Simulation summary

Compound; Space group; System; observed; Theory; Remark; Result
B2 FeSi; -; -; -; SevenNet-l3i5 (machine-learned potential); -; V/N 10.7 Å3/atom
tetragonal PbTiSr2O6; No. 123; -; -; r²SCAN; -; enthalpy of formation -2.60 eV/atom
half-Heusler BiNiSc; -; -; -; r²SCAN; -; calculated E_g 0.25 eV
MnS; Cmc21; -; -; r²SCAN; doubtful; hole effective mass m_h* harmonically averaged over directions 1.014 mₑ
L10 AgAu; P4/mmm; +1% uniaxial strain along [100]; -; r²SCAN; -; V/N 17.4 Å3/atom
trigonal MnTi5Ba6O18; No. 156; -; -; PBE+U; -; largest single-site spin moment (m_max) 3.110 μ_B
rhombohedral ZrAl2BaO6; No. 155; -; -; PBE; -; enthalpy of formation -2.82 eV/atom
tetragonal Nb2ScLaO8; No. 82; +3% [001] uniaxial strain; -; PBEsol; -; "energy difference ΔE with respect to the unstrained lattice 4.466 meV/atom; σ (uniaxial, tension positive) 4.082 GPa"
rhombohedral Ga7PAs6; No. 160; (0001) in-plane biaxial strain of -1.2%; -; PBE+D3(BJ); -; m_e* 0.03 mₑ
trigonal GaIn3N3As; No. 156; (11-20) in-plane biaxial strain of +1%; -; SevenNet-0 (machine-learned potential); doubtful: it relaxed to a cell whose proportions differ from the given one's by over 8%; V/N 17.5 Å3/atom
BaWO4; I41/a; at 6 GPa; -; PBE; doubtful; hole effective mass m_h* harmonically averaged over directions 2.766 mₑ
tetragonal SnTiSr2O6; No. 87; -; -; LDA; -; V/N 12.2 Å3/atom
CdI2-type CoBr2; -; -; -; r2SCAN+rVV10; -; min. optical phonon freq. at Γ (imag. as negative) 102.3 cm^-1
monoclinic Au2As2S3TeSe2; No. 8; -; -; PBE; -; calculated E_g 0.00 eV
cubic SnInLi2; No. 225; lattice parameters set to Li2InPb values; -; PBEsol; -; calculated E_g 0.00 eV
cubic ordered AlAs0.25Sb0.75; No. 215; -; -; PBE+D3(BJ); without LO-TO splitting; ω_max(Γ) 353 cm^-1
high-temperature clinoenstatite (MgSiO3); -; -; MgSiO3 (enstatite, Pbca): formation enthalpy -1546.8 kJ/mol (298 K); PW91; doubtful: it includes the strain energy of another functional's geometry; enthalpy of formation -2.81 eV/atom
hexagonal ReMoTe4; No. 187; -; -; rev-vdW-DF2; -; V/N 25.5 Å3/atom
tetragonal ordered Hf0.75Zr0.25O2; No. 111; (001)-plane biaxial strain: +2.4%, cell clamped out of plane; -; PBE; -; "energy difference ΔE with respect to the unstrained lattice 21.81 meV/atom; ⟨σ_∥⟩ (tension positive) 12.51 GPa"
RbNiBr3; P63/mmc; on the lattice of RbNiCl3; -; PBEsol+U; -; largest single-site spin moment (m_max) 1.571 μ_B
pyrochlore In2Ge2O7; -; (001) in-plane biaxial strain of +3.6%; -; PBEsol; -; "energy difference ΔE with respect to the unstrained lattice 33.09 meV/atom; ⟨σ_∥⟩ (tension positive) 13.54 GPa"
wurtzite ZnS; -; -; band gap 3.91 eV (2H, 2 K, gap at Gamma); PBE0@PBE; -; calculated E_g 3.96 eV
GaS; -; sheet, +3.6% biaxial strain in its plane; -; r2SCAN+SOC; -; ionization potential 6.22 eV
hexagonal WO3; No. 191; at p = 20 GPa; -; PBE; -; dilatation ΔV/V -9.332 %